hybrid DFT (HSE06) run on wurtzite GaN in P63mc, Cd on Ga's site next to a vacancy of N, charge +1, spin 1/2, about Cs symmetry, nucleus: Ga with 4 N at 1.89 to 1.96 Å, 3.18 Å from the atom with the most spin (remark: this charge is never the stable one) finished: net spin on the atom (in its Voronoi cell) = 0.001 electrons, net s spin on the atom (in its PAW sphere) = 0.001 electrons, net p spin on the atom (in its PAW sphere) = -0.001 electrons
PBE0-D3(BJ)//ωB97X-D3(BJ) run on bimolecular gas-phase exchange NiCl2 + Zn(C2H5)2 → Ni(C2H5)Cl + Zn(C2H5)Cl (remark: not checked against measurements) finished: reaction enthalpy at 298 K = -13.2 kJ/mol
RPBE//r2SCAN+rVV10 run on initially bare diamond(100), with symmetric dimers (2×1), after adsorbing 11.9 Cl per nm², 1.01 nm² cell (remark: r2SCAN+rVV10 missed its lab check on level shifts; r2SCAN+rVV10's magnetism here may be an artefact) finished: shift of the vacuum level from the unmodified surface (against the potential deep in the slab) = -0.09 eV
DFT (r2SCAN) run on gallium zinc oxide (amorphous, 1 Ga per 5 Zn), Zn atom (bonded to 3 O and 1 H; to 4 O without the defect; 1.64 Å from the defect) at an O vacancy holding two H (charge 0; as two H on metals; the missing O was bonded to 4 Zn; nearest metals Zn at 1.6 Å, Zn at 2.1 Å, Zn at 2.1 Å, Zn at 2.7 Å and Zn at 3.5 Å) (remark: not checked against measurements; a learned potential made the glass; includes a lasting rearrangement of the glass; with the core hole its sign may differ) finished: initial-state Zn 1s binding-energy shift (relative to its element's mean in the defect-free film) = 0.43 eV, initial-state Zn 1s binding-energy shift (relative to the same atom without the defect) = 0.59 eV
PBEsol on HSE06 geometries run on Si-I, S_Si-N_Si associate, charge 0, spin 1/2, about C3v symmetry, nucleus: Si with 1 N at 1.83 Å and 3 Si at 2.36 to 2.42 Å, 4.58 Å from the atom with the most spin, mean of 3 alike (remark: the cell is far too small for this state; sensitive to the k-mesh; rough, as it's sensitive to the k-mesh; the isotropic part lacks core polarization) finished: isotropic ²⁹Si hyperfine coupling a = -4.56 MHz, axial ²⁹Si hyperfine coupling b (A∥ = a + 2b) = -1.21 MHz
HSE06 on r2SCAN geometries run on a-In–Ga–Zn–O with cation ratio In:Ga:Zn = 3:1:1, In atom (bonded to 5 O; 3.65 Å from the defect) at interstitial H (charge -1; as a hydroxyl; nearest metals In at 2.7 Å, In at 2.7 Å, In at 2.7 Å, In at 2.8 Å and Ga at 3.1 Å) (remark: such values missed their lab check, which had only other elements; a learned potential made the glass; metals trap two of the electrons, and in HSE06 such forms are almost never as stable as charge +1; includes a lasting rearrangement of the glass) finished: quadrupole coupling C_Q of ¹¹⁵In = 122 MHz
r2SCAN+rVV10//rev-vdW-DF2 run on the reaction Ni(CH2CHCH2)(Cp)* → Ni(CH2CHCH)(Cp)* + H* on Ni/Si-terminated NiSi(111) precovered with 7.8 Ni per nm², 1.16 nm² cell (remark: the same calculation in rev-vdW-DF2 missed its lab check on clean surfaces' barriers; the barrier may be far too high, as the path may not begin at the reactant's lowest pose; the clean surface was searched harder than the layer; it binds differently on the clean surface) finished: energy of the transition state less that on the clean surface, both relative to the gas = -2.28 eV
r2SCAN on HSE06 geometries run on monoclinic HfO2 in P21/c, N on O's site next to interstitial Cu, charge -1, spin 1/2, on the O site with 4 Hf at a mean 2.20 Å, about C1 symmetry, nucleus: Hf with 7 O at 2.07 to 2.29 Å and 1 Cu at 2.68 Å, 2.68 Å from the atom with the most spin (remark: hardly checked against measurements for such a metal; this charge is never the stable one; the orbital term is left out, and may be large; the isotropic part lacks core polarization) finished: isotropic ¹⁷⁷Hf hyperfine coupling a = 36.7 MHz, axial ¹⁷⁷Hf hyperfine coupling b (A∥ = a + 2b) = 7.58 MHz
LAK on r2SCAN geometries run on Ia-3 In2O3 with 9.5×10²⁰ Se atoms/cm³ occupying 3.12% of the In positions, periodic array of neutral dopants, site beside 6 O, at the undoped r2SCAN lattice, site symmetry 1, no spin-orbit coupling (remark: not checked against measurements; another form is close in energy, and other methods may prefer it) finished: shift on doping of the lowest level into which the conduction band edge splits = -1.539 eV, spectral weight of the lowest level into which the conduction band edge splits = 13 %, shift on doping of the second-lowest level into which the conduction band edge splits = 0.166 eV, spectral weight of the second-lowest level into which the conduction band edge splits = 81 %
r2SCAN+rVV10 run on OH-terminated α-cristobalite SiO2(101) with 4.9 OH nm⁻² as single silanols, reaction Mg-O-H* + Ti(OMe)4 → Mg-O-Ti(OMe)3* + MeOH (next cycle's ligand exchange; following O-H* + MgCp2 → O-Mg(C5H5)* + CpH and then O-Mg(C5H5)* + H2O → O-Mg(OH)* + CpH; the grafted Mg is bonded to two O and one OH of the surface), 1.63 nm² cell (remark: the starting surface has a lower form) finished: zero-point correction to the activation barrier (from the adsorbed state) = -0.11 eV, zero-point correction to the transition-state energy (relative to the separated reactants) = -0.04 eV, zero-point correction to the adsorption energy before reaction = 0.07 eV, zero-point correction to the reaction energy (from the separated reactants to the separated products) = 0.02 eV
r2SCAN+rVV10 run on hydroxylated monoclinic ZrO2(-111), with 4.5 bridging OH per nm², reaction O-H* + Si2Cl6 → O-Si(SiCl3)Cl2* + HCl (first ligand exchange; SiCl3 = trichlorosilyl), 1.33 nm² cell finished: calculated gap of the thin slab with its surface states (before the step) = 4.43 eV, calculated gap of the thin slab with its surface states (after the step, with any gaseous product gone) = 4.01 eV
HISS run on zincblende InP in F-43m, #216, point defect Pt_In, net spin 3 μB at charge 0 and 2 μB at charge -1 (remark: the spin is unsure; such values missed their lab check) finished: relaxation energy (charge 0, from the geometry of charge -1) = 0.24 eV, Huang Rhys factor (charge 0, from the geometry of charge -1) = 19, effective phonon energy (charge 0, along the 0/-1 configuration coordinate) = 12 meV, relaxation energy (charge -1, from the geometry of charge 0) = 0.20 eV, Huang Rhys factor (charge -1, from the geometry of charge 0) = 16, effective phonon energy (charge -1, along the 0/-1 configuration coordinate) = 11 meV
LAK on r2SCAN geometries run on amorphous In-Zn oxide (In:Zn = 5:1), In atom (with a share of the trapped electrons; neighbours O at 2.06, 2.08, 2.19 and 2.52 Å; nearest metal In at 2.77 Å; 2.0 Å from the defect) at an O vacancy holding one H (charge -1; as H on metal; the missing O was bonded to 4 In; nearest metals In at 1.9 Å, In at 2.0 Å, In at 2.3 Å, In at 2.9 Å and Zn at 3.7 Å) (remark: such values missed their lab check, which had only other elements; a learned potential made the glass; it may ionize in a larger cell; metals trap two of the electrons, and in HSE06 such forms are almost never as stable as charge +1) finished: quadrupole coupling C_Q of ¹¹⁵In = -233 MHz, field-gradient asymmetry η = 0.87
DFT (LDA) run on Al-doped polar orthorhombic HfO2 (Pca2₁) with Al on 12.5% of cation sites and charge-compensating vacancies on 3.12% of O sites, (111) film at -2% biaxial strain, one quasi-random Hf28Al4O62 cell, uniform polarization reversal through the tetragonal structure (remark: the same calculation in r2SCAN+rVV10 missed its lab check; a more distorted form of the stress-free polar phase is lower; the tetragonal structure is distorted; real films switch at far lower fields) finished: intrinsic coercive field from the path's steepest slope (forward) = 12.2 MV/cm, intrinsic coercive field from the path's steepest slope (backward) = 24.4 MV/cm
r2SCAN+rVV10 run on polar Pca2₁ phase of Hf0.5Zr0.5O2 with 6.25 cat.% Y and 6.25 cat.% Ta, (001) film at -2% biaxial strain, one quasi-random Hf14Zr14Y2Ta2O64 cell, uniform polarization reversal with oxygen crossing the cation planes, through Pbcm finished: volume per cation site (at the transition state) = 32.50 Å³, calculated band gap (at the transition state) = 4.06 eV
r2SCAN+rVV10 run on clean amorphous InGaZnO4 surface, etch step COF2(g) → COF (on 1 Ga and 1 O) + F (on 2 Zn), with the surface's O-Ga and In-O formed (COF2 breaking its C-F bond), 1.16 nm² cell (remark: not checked against measurements; one patch of a glass that a learned potential made) finished: reaction energy (from the separated reactants to the product) = -1.94 eV
a mean-field microkinetic model on optB88-vdW//rev-vdW-DF2 (worse than guessing on published processes) run on thermal Ru ALD (Ru(cymene)(CHD) + HCOOH) on Ru(10-11), doses: 10 Pa for 2 s then 100 Pa for 10 s, with 5 s purges, chd: 1,3-cyclohexadiene, cymene: p-cymene (remark: this model missed its lab check; the model has no sink for the precursor's carbon, so any that stays limits growth; no growth of Ru, with solid C favoured; that may be false, as this functional puts deposition too far uphill) finished: net Ru growth per cycle (100 °C) = 0.00 atoms/nm², net Ru growth per cycle (200 °C) = 0.00 atoms/nm²
HSE06 (relaxed in HSE06) run on O_i defect in amorphous In-Ga oxide, cation ratio In:Ga = 1:1, mean over sites (remark: a learned potential made the glass; not checked against measurements; it may sooner change its charge at most sites; a lower hop is often missed) finished: lowest single-hop barrier (charge 0, the O-O bond passes to another pair of O) = 1.24 eV
optB86b-vdW on r2SCAN geometries run on cubic niobium carbide (NbC) in Fm-3m, #225, yttrium diffusing by the vacancy mechanism, on Nb's site, paired with a vacancy of Nb (remark: not checked against measurements) finished: solute-vacancy binding energy (positive if they attract) = -0.06 eV
RPBE//r2SCAN+rVV10 run on initially bare In0.5Ga0.5As(110), after adsorbing 11.0 Cl per nm², reaction Cl(g) → Cl(surface), 1.46 nm² cell (remark: r2SCAN+rVV10 missed its lab check on metals; a rebuilt layer, which a real surface needn't reach; the alloy is an ordered stand-in) finished: mean reaction energy (from zero up to this coverage) = -2.58 eV
PBEsol ΔSCF on r2SCAN+rVV10 geometries run on AlN(10-10), with one F on each top Al and one H on each top N, Hf atom (bonded to 4 N, and to 2 F of the surface) of intact adsorbed Hf(NMe2)4, coverage 1.08 per nm² (remark: not checked against measurements; less sure for a transition metal in a compound) finished: core-level Hf 4f7/2 binding-energy shift (relative to Hf bonded to 4 N in gaseous Hf(NMe2)4) = 1.31 eV
DD-PBE0 on HSE06 geometries run on zincblende GaAs, H_i-As_Ga associate, charge 0, spin 1/2, about C3v symmetry, nucleus: Ga with 4 As at 2.45 Å, 6.08 Å from the atom with the most spin, mean of 3 alike (remark: this charge is never the stable one) finished: net spin on the atom (in its Voronoi cell) = 0.004 electrons
r2SCAN+rVV10 run on polar Pca2₁ phase of HfO2 with 6.25 cat.% Al and 3.12 cat.% Mo, stress-free, one quasi-random Hf29Al2MoO64 cell, single domain, axis 1 the long one and 3 along the polarization as counted from fluorite (remark: not checked against measurements) finished: elastic constant C44 = 91 GPa, elastic constant C55 = 79 GPa, elastic constant C66 = 122 GPa
r2SCAN with half a core hole run on amorphous Ga-Zn oxide (Ga:Zn = 5:1), O atom (neighbours Ga at 1.84 Å (which has 4 O), Ga at 1.93 Å (5 O), Zn at 1.97 Å (4 O)), defect-free, quenched sample 4, 1 eV broadening, energy scale calibrated to ZnO's measured peak (remark: not checked against measurements; a learned potential made the glass) finished: peak cross-section of the O K-edge absorption (1st of 4 peaks) = 1.15 Mb, peak cross-section of the O K-edge absorption (2nd of 4 peaks) = 1.22 Mb, peak cross-section of the O K-edge absorption (3rd of 4 peaks) = 0.75 Mb, peak cross-section of the O K-edge absorption (4th of 4 peaks) = 0.49 Mb